AgAuBr2 (space group C2/m)
functional: r2SCAN+rVV10
CB effective mass mn* within the layers: 0.46 m_e
electron density-of-states effective mass: 1.1 m_e
effective conduction band density of states (300 K): 2.7e+19 cm⁻³
energy of the next conduction band above the lowest one: 1.32 eV
hole mass: 0.85 m_e
in-plane hole effective mass: 0.77 m_e

SrYAlS4 (space group P21/m)
functional: r2SCAN shifted to the HSE06 gap
refractive index along the b axis at 589 nm: 2.31
refractive index (589 nm, 52° from c): 2.33
refractive index at 589 nm in a direction 35° from the a axis: 2.37

RhPt14Sb (space group Cmmm)
functional: r²SCAN
bandwidth of hyperbolic dispersion: 0.00 eV
mean interband ε″ (800–2500 nm): 55

RhSbBr6 (space group C2)
functional: r2SCAN with spin–orbit coupling
VB spin splitting: 15 meV
linear-in-k valence-band spin-splitting parameter: 0.17 eV Å
conduction-band spin splitting: 8 meV
linear spin-splitting coefficient of the conduction band: 0.09 eV Å

Li2PtIn (space group F-43m)
functional: r²SCAN
Im ε_inter at ħω = 0.5 eV: 13
Im ε_inter at ħω = 0.75 eV: 24
Im ε_inter at ħω = 1 eV: 44
Im ε_inter at ħω = 1.25 eV: 23
Im ε_inter at ħω = 1.5 eV: 9.4
Im ε_inter at ħω = 2 eV: 5.1

FeRh4Zn2Ge (space group P4/mmm)
functional: r²SCAN
orbital-resolved DOS at EF for Fe 3d (eV⁻¹ per Fe atom): 0.26
orbital-resolved DOS at EF for Rh 4d (eV⁻¹ per Rh atom): 0.18
orbital-resolved DOS at EF for Zn 3d (eV⁻¹ per Zn atom): 0.007
orbital-resolved DOS at EF for Ge 4s (eV⁻¹ per Ge atom): 0.022
orbital-resolved DOS at EF for Ge 4p (eV⁻¹ per Ge atom): 0.097

Sb2TeSe5 (space group Cmcm)
functional: r2SCAN+rVV10
DOS(EF) (with SOC): 0.17 per eV per atom

C14H10N4O6S (space group P-1)
functional: r2SCAN with spin–orbit coupling
VB spin splitting: 0.00 meV
linear-in-k valence-band spin-splitting parameter: 0.00 eV Å
conduction-band spin splitting: 0.00 meV
linear spin-splitting coefficient of the conduction band: 0.00 eV Å